First-principles data

r²SCAN+rVV10 run on In_3 cluster on the clean NiAl(110) surface, lowest heaped or upright form finished: shortest In-In internuclear distance in the cluster = 3.04 Å, shortest interatomic distance to Ni in the surface = 2.55 Å, qB(cluster) = 0.49 e, cluster net spin magnetic moment from Hirshfeld analysis = 0.0 μ_B, adhesion energy relative to the free cluster frozen in its supported geometry (positive = bound) = 4.98 eV
ωB97M-V//ωB97X-D3(BJ) run on the gas-phase ion-pair formation e⁻ + MnEt(CO)5 → Mn(CO)5⁻ + C2H5⁺ + e⁻ (remark: not checked against measurements; far from the other functionals; the double hybrid and the other functionals disagree) finished: 0 K thermochemical limit for the reaction = 7.58 eV
optB88-vdW//rev-vdW-DF2 run on AlClF2(a) → AlF2(a) + Cl(a) on RuAl(110)-Al/Ru (remark: this method puts whole depositions too far uphill) finished: energy change of the surface reaction, each species adsorbed on its own = 0.05 eV
r²SCAN on r²SCAN+rVV10 geometries run on free-standing ZrO2 slab (parent phase: polar orthorhombic Pca21, orientation: (011), cation layers: 8), polar axis c, 1×2 cell, with 3 × (F⁻ added on the positive face and O replaced by F on the negative face) per 76 Å² cell (remark: not checked against measurements; includes the effect of the field from its faces' net charge; the bare film is only metastable; it may have no barrier to the lower form; only metastable) finished: total-energy change from the pristine slab per charge pair introduced at the surfaces, with HF as reactant and H2O as product (negative = exothermic) = -3.274 eV
rev-vdW-DF2 run on monolayer GaSe-type AlSe on a polar monolayer of α-In2Se3-type Ga2Se3, 1×1 on 1×1 cells, the polar layer strained to fit, the polar layer's dipole away from GaSe-type AlSe, which lies on its sixfold side (remark: not checked against measurements) finished: valence band maximum with respect to the top-surface vacuum level = -5.882 eV, CBM vs. vacuum (top surface) = -4.933 eV
ωB97M-V/C-PCM//B3LYP-D4 with no outer waters run on equilibrium [CeF4(H2O)3]⁻ + F⁻ ⇌ [CeF5]²⁻ + 3 H2O in aqueous solution (remark: the same calculation in ωB97M-V/SMD missed its lab check) finished: lg K for complex formation at 25 °C = 11.2
r2SCAN run on a-In–Ga–Zn–O with cation ratio In:Ga:Zn = 1:3:6, O atom (bonded to 2 Ga and 1 Zn; 2.92 Å from the defect) at an O vacancy (charge 0; the missing O was bonded to 1 Ga and 3 Zn; nearest metals Zn at 1.4 Å, Ga at 1.6 Å, Zn at 2.4 Å, Zn at 2.6 Å and Zn at 3.3 Å) (remark: such values missed their lab check; a learned potential made the glass; includes a lasting rearrangement of the glass) finished: ¹⁷O quadrupolar coupling constant C_Q = 5.70 MHz, EFG tensor asymmetry = 0.51
HSE06 on r²SCAN geometries run on GaAs (space group #216), As_Ga at the Ga core of the Lomer edge dislocation, Burgers vector 1/2⟨110⟩, line along ⟨110⟩, glide plane (001), core structure: 5/7 ring, one defect per 16.0 Å of line (remark: the same calculation in r2SCAN missed its lab check in Si; the crystal between the cell's cores is strongly sheared) finished: defect–dislocation binding energy for q = 0, positive for attraction = 1.51 eV
r²SCAN+rVV10 run on α-cristobalite SiO2(101) surface with a single-silanol density of 4.9 nm⁻², reaction O-Ti(C5Me5)(OMe)2* + O3 → O-Ti(OMe)2(C5Me5O3)* (oxidant's insertion; following O-H* + Ti(C5Me5)(OMe)3 → O-Ti(C5Me5)(OMe)2* + MeOH; the grafted Ti is bonded to one O of the surface), 1.63 nm² cell finished: ΔZPE‡ (transition state minus adsorbed state) = -0.04 eV, ΔZPE of the transition state relative to the separated reactants = 0.01 eV, zero-point energy correction to the adsorption energy before reaction = 0.05 eV, ZPE correction to the reaction energy, separated reactants → product = 0.13 eV
r²SCAN+rVV10//rev-vdW-DF2 run on the reaction SiH3N(CH3)2* → SiH2N(CH3)2* + H* on Si-terminated Mo3Si(110) precovered with 5.9 I per nm², 1.35 nm² cell (remark: the same calculation in rev-vdW-DF2 missed its lab check on clean surfaces' barriers; the layer rearranges into a higher form than its reference, and a lower one may exist; getting through the layer probably has a higher barrier) finished: activation energy (Ea) relative to the adsorbed reactant state = 0.91 eV, ETS relative to the gas-phase reactant = 0.51 eV
DD-PBE0 on HSE06 geometries run on monoclinic HfO2 (space group #14), complex formed by a Sn substitutional on Hf and an Y substitutional on Hf, charge +1, spin 1, about C1 symmetry, nucleus: O with 3 Hf at 2.15 to 2.20 Å and 1 O at 2.25 Å, 4.55 Å from the atom with the most spin finished: isotropic hyperfine interaction with the oxygen-17 nucleus = -26.2 MHz, axial component of the ¹⁷O hyperfine tensor, (A∥ − A_iso)/2 = -47.6 MHz, electric quadrupole interaction constant eQV_zz/h of O-17 = -9.79 MHz, atomic spin population (Voronoi partitioning) = 0.595 electrons
r²SCAN+rVV10 run on O2 on the fluorinated α-Al2O3 (0001) face with 5.1 on-top F and 5.1 bridging F per square nanometre, coverage 0.73 per nm², intact (remark: not checked against measurements) finished: adsorption energy (negative if bound) = -0.20 eV
HSE06 run on interstitial H near the HfSiO4/Si(001) interface, 0.1 Å into the Si from interface 2, the lower (001) face of Si against HfSiO4, bonded to 1 O at charge +1, bonded to 1 Si at charge -1 (remark: one site in one model; a metastable level; its rebonding leaves an atom further out short of a bond; this method missed its lab check) finished: +1/0 CTL with respect to the VBM of Si = 1.05 eV, EC − Et (+1/0, Si) = 0.07 eV, trap energy ET − EV for the +1/0 transition, with respect to the a-HfSiO4 valence band = 4.39 eV, (+1/0) charge transition level below the CBM of amorphous HfSiO4 = 1.51 eV, 0/-1 CTL with respect to the VBM of Si = 0.50 eV, EC − Et (0/-1, Si) = 0.62 eV
ωB97M-V//ωB97X-D3(BJ) run on exchange of ligands between VOCl3(g) and SiH3N(CH3)2(g) producing VO(N(CH3)2)Cl2(g) and SiH3Cl(g) (remark: not checked against measurements) finished: ΔrH(298 K) = -62.7 kJ/mol, free enthalpy of reaction ΔrG at 100 °C and 1 bar = -59.0 kJ/mol, free enthalpy of reaction ΔrG at 200 °C and 1 bar = -57.8 kJ/mol, free enthalpy of reaction ΔrG at 300 °C and 1 bar = -56.5 kJ/mol, free enthalpy of reaction ΔrG at 400 °C and 1 bar = -55.2 kJ/mol
LAK on r²SCAN geometries run on amorphous In-Zn-O with In:Zn = 1:5, O atom (bonded to 1 In and 3 Zn; to 4 Zn without the defect; 3.56 Å from the defect) at interstitial H (charge -1; as a hydroxyl; nearest metals Zn at 2.3 Å, Zn at 2.3 Å, Zn at 2.5 Å, Zn at 2.5 Å and In at 2.6 Å) (remark: such values missed their lab check; a learned potential made the glass; it may ionize in a larger cell; metals trap two of the electrons, and in HSE06 such forms are almost never as stable as charge +1) finished: ¹⁷O quadrupolar coupling constant C_Q = 2.98 MHz
r2SCAN run on Si3N4 (space group #159), α-Si3N4-type structure, in tension along [10-10], other stresses relaxed finished: true stress in tension at 1% strain = 3.68 GPa, true stress in tension at 2.5% strain = 9.33 GPa, true stress in tension at 5% strain = 18.7 GPa, true stress in tension at 7.5% strain = 27.9 GPa, true stress in tension at 10% strain = 36.6 GPa, true stress in tension at 12.5% strain = 44.5 GPa
RPBE//rev-vdW-DF2 run on reaction Ni(iPr-dad)2* → Ni(CH3CH(CH3)NCHCHNC(CH3)CH3)(iPr-dad)* + H* on Ni/Si-terminated NiSi(111) precovered with 2.6 H per nm², 1.54 nm² cell, iPr-dad: 1,4-diisopropyl-1,4-diazabutadiene (remark: it binds differently on the clean surface) finished: TS energy shift, covered minus clean surface, gas-referenced = 0.36 eV
B3LYP-D4/C-PCM run on the fourth intermediate in the aqueous cleavage of the Si-N bond of Si(NH2)2(OH)-N(SiH3)2 (a cluster model of silicon nitride) by two HF, 3 further explicit waters, etchant at 1 mol/L, its parts already together, associative path; at this point: adduct finished: Si(central)–N(leaving) bond length = 1.951 Å
HSE06 + one-dimensional multiphonon theory run on zinc-blende CdTe (space group #216), Ge substitutional on Cd, net spin 0 μB at charge +2 and 1 μB at charge +1 (remark: from an extrapolated curve; other routes probably dominate; such values missed their lab check badly, and real capture can be far faster) finished: direct multiphonon electron capture cross-section at room temperature, charge state +2 = 2.3e-16 cm², direct multiphonon electron capture cross-section at 150 K, charge state +2 = 1.6e-18 cm², direct multiphonon electron capture cross-section at 450 K, charge state +2 = 2e-15 cm², electron trapping coefficient at room temperature via direct multiphonon emission, trap charge state +2 prior to capture = 8.6e-09 cm³/s, thermal activation energy of σn near 300 K, electron capture at q = +2 = 0.16 eV
HSE06 on r²SCAN geometries run on amorphous Ga-Zn-O with Ga:Zn = 5:1, O atom (bonded to 2 Ga and 1 Zn; 3.99 Å from the defect) at interstitial H (charge +1; as a hydroxyl; nearest metals Ga at 2.4 Å, Zn at 2.6 Å, Ga at 2.6 Å, Zn at 3.1 Å and Ga at 3.1 Å) (remark: such values missed their lab check; a learned potential made the glass; includes a lasting rearrangement of the glass) finished: ¹⁷O quadrupolar coupling constant C_Q = 6.75 MHz
r²SCAN ΔSCF run on amorphous InGaZnO4 (cooled at 3 K/ps), nearest metal to an H on metal at an O vacancy holding one H (charge +1) (remark: not checked against measurements; a learned potential made the glass; without the cell's charged background, about 0.2 eV higher per unit of positive charge; some sites include a lasting rearrangement of the glass) finished: Ga 2p ⟨ΔEb⟩ over 10 Ga sites (zero at the mean Ga binding energy of the film without defects) = 0.22 eV, minimum Ga 2p core-level binding-energy shift over 10 Ga sites (relative to the Ga mean in the defect-free film) = -0.07 eV, ΔBE(Ga 2p) relative to the Ga mean in the defect-free film (max of 10 Ga sites) = 0.62 eV
HSE06 run on 2H-AlN, complex formed by a B substitutional on Al and a Li substitutional on Al, charge -1, spin 1/2, about C1 symmetry, nucleus: B with 4 N at 1.60 to 1.67 Å, part of the defect, 1.6 Å from the atom with the most spin (remark: in a test radical the isotropic part was over 25% off the all-electron value) finished: boron-11 hyperfine tensor eigenvalue closest to zero = -17.7 MHz, principal ¹¹B hyperfine coupling constant with the second-largest absolute value = -24.7 MHz, ¹¹B hyperfine tensor eigenvalue of largest magnitude = -25.9 MHz, core polarisation term of the ¹¹B isotropic HFCC = 2.06 MHz
RPBE on rescaled r²SCAN geometries run on Ru2Al3 (space group I4/mmm), free-standing 1.21 nm diameter [110] nanowire, 37 atoms per repeat, as Al22Ru15 (remark: functionals differ widely on its moments) finished: N(EF) = 0.526 states/(eV atom)
HSE06 on r²SCAN+rVV10 geometries run on Zn and Sn co-doped wurtzite AlN (4.17% and 4.17% of cation sites, respectively), stress-free, one quasi-random Al44Zn2Sn2N48 cell, uniform polarization reversal through the layered hexagonal structure (remark: not checked against measurements) finished: ΔEsw (switching barrier) = 247.0 meV per formula unit